Calculated properties

compound, space group, system, method, result
Ag3PdNi, P2/m, at 4 GPa, EAM (force field), softest optical mode frequency at q = 0 (negative if unstable) 51.05 cm⁻¹
ZrMo2SiC4, P3m1, +1% biaxial strain in the (10-10) plane, DFT (PBEsol), atomic volume 12.8 Å³/atom